Simulation summary

1. SiBO₃F (P2₁): r2SCAN+rVV10 formation enthalpy -2.9 eV per atom
2. Eu₄PdPt₃ (Pmm2): DFT (r2SCAN) formation enthalpy -1.0 eV per atom
3. ordered Na₀.₄Li₀.₆BO₂ (P2₁/c): DFT (r2SCAN) formation enthalpy -2.5 eV per atom
4. GdCd4O(BO3)3 (Cm): DFT-PBE formation enthalpy -2.0 eV per atom
5. NiGaO(AsO4) (C2/c): hybrid DFT (HSE06) formation enthalpy -1.5 eV per atom
6. BeCr₁₂GeO₂₁ (R3): r2SCAN+U formation enthalpy -2.3 eV per atom
7. FrAcSeBr₂ (Pnma): r2SCAN+rVV10 formation enthalpy -2.2 eV per atom
8. KNdTe2 (R-3m): DFT-PBE formation enthalpy -1.4 eV per atom
9. 1:2 ordered perovskite barium magnesium tantalate: DFT (r2SCAN) formation enthalpy -3.3 eV per atom
10. PbSiSe₃ (P2₁/c): r2SCAN+rVV10 formation enthalpy -0.6 eV per atom
11. ZrSnCl6 (P31c): DFT (r2SCAN) formation enthalpy -1.8 eV per atom
12. monoclinic MnSb2S4 (C2/m): DFT (r2SCAN) formation enthalpy -0.5 eV per atom
13. SrAg₂O₄ (I4₁/a): DFT-PBEsol formation enthalpy -1.0 eV per atom
14. CsI3 (Pnma): DFT (r2SCAN) formation enthalpy -1.0 eV per atom; vs measured: formation enthalpy -361 kJ/mol (orthorhombic)
15. CuCo₂InTe₄ (I-42m): DFT (r2SCAN) formation enthalpy -0.2 eV per atom
16. potassium beryllium phosphate (P31c): DFT (r2SCAN) formation enthalpy -2.7 eV per atom
17. CsGaS2 (C2): DFT (r2SCAN) formation enthalpy -1.2 eV per atom
18. Cs₂Hf₅O₁₁ (C2/m): r2SCANh formation enthalpy -3.4 eV per atom
19. Ba₂Mn₂SnAs₄ (Pm): DFT (r2SCAN) formation enthalpy -0.7 eV per atom
20. Fe₃CoP₂ (Amm2): DFT (r2SCAN) formation enthalpy -0.4 eV per atom
21. Na₂VSe₂ (P-3m1): r2SCAN+rVV10 formation enthalpy -1.0 eV per atom
22. YPtGa₂ (Cmcm), NSP calculation: DFT (r2SCAN) formation enthalpy -1.0 eV per atom
23. beryllium silicon nitride (Pmc2₁): r2SCANh formation enthalpy -1.4 eV per atom
24. Cs₂BiOF₃ (Pmc2₁): DFT (r2SCAN) formation enthalpy -2.4 eV per atom
25. iron oxychloride (Pmn2₁): r2SCAN+U formation enthalpy -1.4 eV per atom; vs measured: FeOCl (rhombic, Pmmn): formation enthalpy -408.4 kJ/mol (298 K)
26. TiTc₂Si (Fm-3m): DFT (r2SCAN) formation enthalpy -0.6 eV per atom
27. ordered CuGa₀.₅Al₀.₅Se₂ (I-4): r2SCAN+rVV10 formation enthalpy -0.6 eV per atom
28. LiBe(CO3)F (Cc): hybrid DFT (HSE06) formation enthalpy -2.3 eV per atom
29. LaHS (P6₃/mmc): HSEsol formation enthalpy -1.9 eV per atom
30. Co₂Al₂Si (P-3m1): DFT (r2SCAN) formation enthalpy -0.5 eV per atom
31. tin diselenide (R-3m): r2SCAN+rVV10 formation enthalpy -0.4 eV per atom; vs measured: SnSe2 (P-3m1): formation enthalpy -124.7 kJ/mol (298 K)
32. LiTlSnTe₂ (P4/nmm): r2SCAN+rVV10 formation enthalpy -0.5 eV per atom